Task: estimate the HSE result for v_O-mediated N_O diffusion in corundum (Al2O3) (path: the lowest for long-range travel, charge +1) (remark: a rival form or path lies close; not checked against measurements).
Answer: lowest principal value of the saddle's elastic dipole less the ground state's orientation average (positive if it expands the crystal) 1.1 eV, middle principal value of the saddle's elastic dipole less the ground state's orientation average (positive if it expands the crystal) 11.3 eV and highest principal value of the saddle's elastic dipole less the ground state's orientation average (positive if it expands the crystal) 17.4 eV

Q: What does HSE give for diffusion of interstitial Br in monoclinic HfO2 in #14 (path: the lowest for long-range travel within one plane, charge +1) (remark: a rival form or path lies close; not checked against measurements)?
A: The lowest principal value of the saddle's elastic dipole less the ground state's orientation average (positive if it expands the crystal) is -7.4 eV, the middle principal value of the saddle's elastic dipole less the ground state's orientation average (positive if it expands the crystal) is 11.8 eV and the highest principal value of the saddle's elastic dipole less the ground state's orientation average (positive if it expands the crystal) is 26.4 eV.

Task: estimate the HSE result for diffusion of interstitial N in 3C-SiC (path: the lowest for long-range travel, charge 0) (remark: a rival form or path lies close; not checked against measurements).
Answer: lowest principal value of the saddle's elastic dipole less the ground state's orientation average (positive if it expands the crystal) -20.7 eV, middle principal value of the saddle's elastic dipole less the ground state's orientation average (positive if it expands the crystal) -4.2 eV and highest principal value of the saddle's elastic dipole less the ground state's orientation average (positive if it expands the crystal) 10.9 eV

Q: What does r²SCAN give for diffusion of interstitial He in diamond (C) (path: the lowest for long-range travel, charge 0) (remark: this method missed its lab check)?
A: The lowest principal value of the saddle's elastic dipole less the ground state's orientation average (positive if it expands the crystal) is -13.4 eV, the middle principal value of the saddle's elastic dipole less the ground state's orientation average (positive if it expands the crystal) is 11.2 eV and the highest principal value of the saddle's elastic dipole less the ground state's orientation average (positive if it expands the crystal) is 11.2 eV.

Task: estimate the r²SCAN result for diffusion of interstitial Zn in CuAu-I ordered In0.5Ga0.5As (an ordered alloy, path: the lowest for long-range travel within one plane, charge +2) (remark: a rival form or path lies close; not checked against measurements).
Answer: lowest principal value of the saddle's elastic dipole less the ground state's orientation average (positive if it expands the crystal) -2.0 eV, middle principal value of the saddle's elastic dipole less the ground state's orientation average (positive if it expands the crystal) -1.5 eV and highest principal value of the saddle's elastic dipole less the ground state's orientation average (positive if it expands the crystal) -1.3 eV

Task: estimate the GGA-PBEsol result for v_Ru-mediated Nb_Ru diffusion in Ru (path: the lowest for long-range travel) (remark: a rival form or path lies close; this method missed its lab check).
Answer: lowest principal value of the saddle's elastic dipole less the ground state's orientation average (positive if it expands the crystal) 0.5 eV, middle principal value of the saddle's elastic dipole less the ground state's orientation average (positive if it expands the crystal) 6.8 eV and highest principal value of the saddle's elastic dipole less the ground state's orientation average (positive if it expands the crystal) 11.0 eV

Q: What does GGA-PBEsol give for diffusion of interstitial S in Al1 N1 (path: the lowest for long-range travel within one plane, charge -2) (remark: depends on the cell's size; a rival form or path lies close; not checked against measurements)?
A: The lowest principal value of the saddle's elastic dipole less the ground state's orientation average (positive if it expands the crystal) is -2.5 eV, the middle principal value of the saddle's elastic dipole less the ground state's orientation average (positive if it expands the crystal) is 2.8 eV and the highest principal value of the saddle's elastic dipole less the ground state's orientation average (positive if it expands the crystal) is 20.2 eV.

Task: estimate the DD-r2SCAN result for S migration by the interstitial mechanism in diamond-cubic Ge in Fd-3m (path: the lowest for long-range travel, charge 0) (remark: the same calculation in r2SCAN missed its lab check).
Answer: lowest principal value of the saddle's elastic dipole less the ground state's orientation average (positive if it expands the crystal) -3.0 eV, middle principal value of the saddle's elastic dipole less the ground state's orientation average (positive if it expands the crystal) -0.4 eV and highest principal value of the saddle's elastic dipole less the ground state's orientation average (positive if it expands the crystal) 8.7 eV